First-principles data

Ti<sub>5</sub>NbC<sub>3</sub>N<sub>3</sub> (space group P3m1), -3% uniaxial strain along [1-100] by DFT-PBEsol => electronic density of states near the Fermi level (within about 0.4 eV) 0.324 states/eV per atom
Hf<sub>2</sub>ZrCN<sub>2</sub> (space group C2/m), C2/m order by RPBE => electronic density of states near the Fermi level (within about 0.4 eV) 0.243 states/eV per atom
TaZn<sub>2</sub> (space group P6<sub>3</sub>/mmc) by TPSS (remark: doubtful) => electronic density of states near the Fermi level (within about 0.4 eV) 0.504 states/eV per atom
MgCr<sub>4</sub>S<sub>8</sub> (space group R3m), +4.5% uniaxial strain along [11-20], other dimensions held by DFT-PBE => electronic density of states near the Fermi level (within about 0.4 eV) 0.409 states/eV per atom, degree of spin polarisation around E<sub>F</sub> 88.60 %, largest single-site spin moment (m<sub>max</sub>) 2.827 μB, energy relative to the unstrained structure 10.36 meV atom⁻¹, uniaxial stress σ (positive in tension) 3.838 GPa
CuCo2O4 (space group Fd-3m) by DFT (LDA) (remark: doubtful) => electronic density of states near the Fermi level (within about 0.4 eV) 0.638 states/eV per atom, degree of spin polarisation around E<sub>F</sub> -37.98 %
TiTa<sub>5</sub>C<sub>6</sub> (space group P-3m1) by DFT-PBEsol => electronic density of states near the Fermi level (within about 0.4 eV) 0.308 states/eV per atom
Sn<sub>4</sub>S<sub>4</sub>Se<sub>3</sub>Te (space group Pm), on the lattice of W4S4Se3Te by r2SCAN+rVV10 => electronic density of states near the Fermi level (within about 0.4 eV) 0.411 states/eV per atom
HfCo<sub>5</sub>NiGe<sub>6</sub> (space group Cmm2), +2.25% uniaxial strain along [100] by DFT-PBEsol => electronic density of states near the Fermi level (within about 0.4 eV) 0.717 states/eV per atom, degree of spin polarisation around E<sub>F</sub> 1.97 %, largest single-site spin moment (m<sub>max</sub>) 0.214 μB, energy relative to the unstrained structure 4.834 meV atom⁻¹, uniaxial stress σ (positive in tension) 5.433 GPa
Hf4AlN3 (space group P63/mmc), +1.5% biaxial strain in the (0001) plane by DFT-PBEsol => electronic density of states near the Fermi level (within about 0.4 eV) 0.241 states/eV per atom
NbCoAl (space group Amm2), +1% uniaxial strain along [010] by DFT-r2SCAN => electronic density of states near the Fermi level (within about 0.4 eV) 0.865 states/eV per atom
W<sub>2</sub>MoVS<sub>8</sub> (space group Pmm2), -2% uniaxial strain along [001] by PBE+D3(BJ) => electronic density of states near the Fermi level (within about 0.4 eV) 0.248 states/eV per atom, energy relative to the unstrained structure 5.015 meV atom⁻¹, uniaxial stress σ (positive in tension) -4.540 GPa
HfZrMo<sub>4</sub>N<sub>6</sub> (space group P312), +0.5% biaxial strain in the (0001) plane by DFT-PBEsol => electronic density of states near the Fermi level (within about 0.4 eV) 0.315 states/eV per atom, energy relative to the unstrained structure 1.034 meV atom⁻¹, mean in-plane normal stress in the tension-positive convention 3.162 GPa
HfZr<sub>2</sub>CN<sub>2</sub> (space group C2/m), +1% biaxial strain in the (001) plane, other dimensions held by DFT-PBEsol => electronic density of states near the Fermi level (within about 0.4 eV) 0.278 states/eV per atom, energy relative to the unstrained structure 4.412 meV atom⁻¹, mean in-plane normal stress in the tension-positive convention 6.017 GPa
CrN (space group I4/mmm), -0.8% uniaxial strain along [110] by DFT-PBE => electronic density of states near the Fermi level (within about 0.4 eV) 0.513 states/eV per atom, largest single-site spin moment (m<sub>max</sub>) 2.330 μB, energy relative to the unstrained structure 1.046 meV atom⁻¹, uniaxial stress σ (positive in tension) -4.362 GPa [experimental value: unstrained CrN (NaCl type): ordered moment = 2.4 μB (for Cr, low temperature, neutron diffraction)]
WS3 (space group P6/mmm) by PW91 => electronic density of states near the Fermi level (within about 0.4 eV) 0.522 states/eV per atom
Ge3Sb4 (space group Fd-3m) by DFT-PBEsol => electronic density of states near the Fermi level (within about 0.4 eV) 0.686 states/eV per atom